YCuO3 (space group Pnma)
functional: r2SCAN + SOC
energy separation of the spin-split valence bands: 0.00 meV
linear spin-splitting coefficient for holes: 0.00 eV Å
CB spin splitting: 0.00 meV
spin-splitting parameter α of the conduction band: 0.00 eV Å

MgNb2Co3Bi3 (space group Cc)
functional: r2SCAN + SOC
energy separation of the spin-split valence bands: 11 meV
CB spin splitting: 10 meV

C3H8INO2 (space group P21/c)
functional: r2SCAN + SOC
energy separation of the spin-split valence bands: 0.00 meV
linear spin-splitting coefficient for holes: 0.00 eV Å
CB spin splitting: 0.00 meV
spin-splitting parameter α of the conduction band: 0.00 eV Å

La2AgInSe5 (space group Pnma)
functional: r2SCAN + SOC
energy separation of the spin-split valence bands: 0.00 meV
linear spin-splitting coefficient for holes: 0.00 eV Å
CB spin splitting: 0.00 meV
spin-splitting parameter α of the conduction band: 0.00 eV Å

NaPF6·H2O (space group Pnna)
functional: r2SCAN + SOC
energy separation of the spin-split valence bands: 0.00 meV
linear spin-splitting coefficient for holes: 0.00 eV Å
CB spin splitting: 0.00 meV
spin-splitting parameter α of the conduction band: 0.00 eV Å

zinc silicon nitride (ZnSiN2) (space group I-42d)
functional: r2SCAN + SOC
energy separation of the spin-split valence bands: 7 meV
CB spin splitting: 0.00 meV

C8H5NO4 (space group Pna21)
functional: r2SCAN + SOC
energy separation of the spin-split valence bands: 0.00 meV
CB spin splitting: 0.00 meV

K2CuAuCl6 (space group I4/mmm)
functional: r2SCAN + SOC
energy separation of the spin-split valence bands: 0.00 meV
linear spin-splitting coefficient for holes: 0.00 eV Å
CB spin splitting: 0.00 meV
spin-splitting parameter α of the conduction band: 0.00 eV Å

bismuth diselenide (BiSe2) (space group C2/m)
functional: r2SCAN + SOC
energy separation of the spin-split valence bands: 0.00 meV
linear spin-splitting coefficient for holes: 0.00 eV Å
CB spin splitting: 0.00 meV
spin-splitting parameter α of the conduction band: 0.00 eV Å

Ba2AlS4 (space group P-1)
functional: r2SCAN + SOC
energy separation of the spin-split valence bands: 0.00 meV
linear spin-splitting coefficient for holes: 0.00 eV Å
CB spin splitting: 0.00 meV
spin-splitting parameter α of the conduction band: 0.00 eV Å

Rb5AuPoO2 (space group P4/mmm)
functional: r2SCAN + SOC
energy separation of the spin-split valence bands: 0.00 meV
linear spin-splitting coefficient for holes: 0.00 eV Å
CB spin splitting: 0.00 meV
spin-splitting parameter α of the conduction band: 0.00 eV Å

Ag8GeS6 (space group Pna21)
functional: r2SCAN + SOC
energy separation of the spin-split valence bands: 0.00 meV
linear spin-splitting coefficient for holes: 0.06 eV Å
CB spin splitting: 0.00 meV